Computed values

LC-ωPBE-D3(BJ)/SMD//B3LYP-D4 run on the aqueous cleavage of the Sn-O bond of Sn(OH)3-OIn(OH)2(H2O) (a cluster model of an oxide of In, Ga, Zn or Sn, such as IGZO or ITO) by HF with H3O⁺, 3 further explicit waters, etchant at 1 mol/L, its parts already together, a path on which the metal first binds the new group (remark: this method missed its lab check; in ωB97M-V/SMD it lies below a neighboring minimum, so is no barrier from that side; includes the metal's uptake of water; the metal may hold too few waters; forms with a further bridge, which can be much lower, were left out) finished: free energy at 25 °C of the second activated complex (2 hydrogen transfers) relative to the sum of the individual reactant free energies = -129.6 kJ mol⁻¹
ωB97M-V/SMD//B3LYP-D4 run on wet-chemical oxidation of the Ge-Ge bond in the germanium model cluster Ge(GeH3)2(OH)-GeH3 by aqueous peracetic acid containing HF, microsolvated by 3 additional waters, 1 M etchant with its components preassociated, oxidation via a stepwise route (remark: this method missed its lab check; probably too high, as this functional overestimates saddles with a long O-O bond) finished: Gibbs free energy of TS2 relative to the free reactants at 25 °C (2 Ge–O bonds form, Ge–Ge breaks and O–O breaks) = 100.9 kJ mol⁻¹
ωB97M-V/C-PCM//B3LYP-D4 run on reaction in water in which the HO2⁻ anion oxidizes the Si–H bond of SiH(OH)2-H, 3 extra explicit H2O, [etchant] = 1 M, multistep oxidation pathway (remark: this method missed its lab check; probably too high, as this functional overestimates saddles with a long O-O bond) finished: Gibbs free energy of TS2 (H–O formation, Si–H and O–O cleavage, H transfer) relative to the separated reactants at 25 °C = 43.5 kJ mol⁻¹
r²SCAN-D4/SMD//B3LYP-D4 run on the aqueous cleavage of the Si-O bond of Si(GeH3)3-OH (a cluster model of SiGe) by water, 3 further explicit waters, in pure water, associative path (remark: this method missed its lab check; in ωB97M-V/SMD it lies below a neighboring minimum, so is no barrier from that side) finished: G(TS2) − G(separated reactants) for Si–O bond breaking with H transfer at 25 °C = 69.0 kJ mol⁻¹
ωB97M-V/SMD//B3LYP-D4 run on the aqueous oxidation of the Si-Si bond of Si(OH)3-SiH2PH2 (a cluster model of phosphorus-doped silicon) by H2O2, 3 further explicit waters, etchant at 1 mol/L, multistep oxidation (remark: this method missed its lab check; in ωB97M-V/SMD it lies below a neighboring minimum, so is no barrier from that side) finished: G_rel of the 2nd TS (H transfer, 25 °C, reference: reactants at infinite separation) = 64.8 kJ mol⁻¹
ωB97M-V/C-PCM//B3LYP-D4 run on the aqueous cleavage of the Ge-O bond of Ge(GeH3)3-OH (a cluster model of germanium) by F⁻, 3 further explicit waters, etchant at 1 mol/L, associative path (remark: this method missed its lab check; in ωB97M-V/SMD it lies below a neighboring minimum, so is no barrier from that side) finished: G(TS2) − G(separated reactants) for Ge–O bond breaking with H transfer at 25 °C = 68.2 kJ mol⁻¹
DLPNO-CCSD(T)/CBS//B3LYP-D4 plus ωB97M-V/SMD solvation run on Si-Si bond oxidation in an aqueous medium with ClO⁻ as the oxidant (silicon represented by a SiHF2-SiH3 cluster), 3 extra explicit H2O, [etchant] = 1 M, multistep oxidation pathway (remark: this method missed its lab check; no saddle was found, so a constrained structure stands in for it) finished: second-transition-state Gibbs free energy relative to the reactant asymptote, Si-O forms and Si-O breaks, 25 °C = 41.2 kJ mol⁻¹
PBE0-D3(BJ)/SMD//B3LYP-D4 run on the aqueous cleavage of the Si-Cl bond of SiH(SiH3)2-Cl (a cluster model of silicon after a halogen's etch) by HF2⁻, 3 further explicit waters, etchant at 1 mol/L, associative path (remark: this method missed its lab check; no saddle was found, so a constrained structure stands in for it) finished: relative free energy of TS2 at 25 °C (Si-Cl cleavage, separated reactants taken as zero) = 1.1 kJ mol⁻¹
r²SCAN-D4/SMD//B3LYP-D4 run on hydrolysis of Si(OH)3–NHSi(CH3)3 (a cluster mimicking SiCN) at the Si–N bond promoted by H3PO4(aq), 3 extra explicit H2O, [etchant] = 1 M, associative pathway (remark: this method missed its lab check; in ωB97M-V/SMD it lies below a neighboring minimum, so is no barrier from that side) finished: G_rel of the 2nd TS (H transfer, 25 °C, reference: reactants at infinite separation) = 5.2 kJ mol⁻¹
ωB97M-V/C-PCM//B3LYP-D4 run on the aqueous cleavage of the Ge-H bond of Ge(SiH3)3-H (a cluster model of SiGe) by OH⁻ with N(CH3)4⁺, 3 further explicit waters, etchant at 1 mol/L, its parts already together, direct path with no adduct (remark: this method missed its lab check; in ωB97M-V/SMD it lies below a neighboring minimum, so is no barrier from that side) finished: G_rel of the 2nd TS (H transfer, 25 °C, reference: reactants at infinite separation) = 111.4 kJ mol⁻¹
LC-ωPBE-D3(BJ)/SMD//B3LYP-D4 run on cleavage of the Si–O bond by H3PO4 in water for the Si(OH)3-OSiH3 cluster model of SiO2, no further explicit waters, etchant at 1 mol/L, associative path (remark: this method missed its lab check; in ωB97M-V/SMD it lies below a neighboring minimum, so is no barrier from that side) finished: relative free energy of TS2 at 25 °C (Si-O cleavage, separated reactants taken as zero) = 58.8 kJ mol⁻¹
ωB97M-V/SMD//B3LYP-D4 run on NH3-facilitated splitting of the Si–N linkage of Si(NH2)2F-N(SiH3)2 (a molecular model of silicon nitride) by water in aqueous media, 3 extra explicit H2O, [etchant] = 1 M, associative pathway (remark: this method missed its lab check; in ωB97M-V/SMD it lies below a neighboring minimum, so is no barrier from that side) finished: G_rel of the 2nd TS (H transfer, 25 °C, reference: reactants at infinite separation) = 35.8 kJ mol⁻¹, Gibbs free energy of TS3 (H transfer) relative to the separated reactants at 25 °C = 22.6 kJ mol⁻¹, relative Gibbs energy of TS4 (hydrogen transfer, 25 °C, separated reactants taken as zero) = 33.2 kJ mol⁻¹, ΔG_TS6 relative to the separated reactants, H-transfer step, 25 °C = 26.4 kJ mol⁻¹
PBE0-D3(BJ)/SMD//B3LYP-D4 run on Si-Si bond breaking in SiHF-Si by HF2⁻/NH4⁺ in water, edge site, ten-atom Si cage with H termination, (100)-face cluster model, microsolvated by 3 additional H2O, c(preassociated etchant) = 1 mol/L, associative path (remark: this method missed its lab check; no saddle was found, so a constrained structure stands in for it) finished: free energy of the second transition state (Si–Si bond breaking) with respect to the isolated reactants at 25 °C = 65.0 kJ mol⁻¹
ωB97M-V/C-PCM//B3LYP-D4 run on Si(OH)3-OH + HF + H3PO4 in water, Si-O bond cleavage, microsolvated by 3 additional H2O, c(preassociated etchant) = 1 mol/L, associative path (remark: this method missed its lab check; in ωB97M-V/SMD it lies below a neighboring minimum, so is no barrier from that side) finished: G_rel of the 2nd TS (H transfer, 25 °C, reference: reactants at infinite separation) = 31.5 kJ mol⁻¹
ωB97M-V/C-PCM//B3LYP-D4 run on cleavage of the Si–N bond by HF in water for the SiF3-NHSi(CH3)3 cluster model of SiCN, 3 extra explicit H2O, [etchant] = 1 M, associative pathway (remark: this method missed its lab check; in ωB97M-V/SMD it lies below a neighboring minimum, so is no barrier from that side) finished: G_rel of the 2nd TS (H transfer, 25 °C, reference: reactants at infinite separation) = 15.3 kJ mol⁻¹
LC-ωPBE-D3(BJ)/SMD//B3LYP-D4 run on Si-H bond cleavage in SiH(GeH3)F-H (SiGe cluster model) by aqueous OH⁻, 3 extra explicit H2O, [etchant] = 1 M, associative pathway (remark: this method missed its lab check; no saddle was found, so a constrained structure stands in for it) finished: relative free energy of TS2 at 25 °C (Si-H cleavage, separated reactants taken as zero) = 25.5 kJ mol⁻¹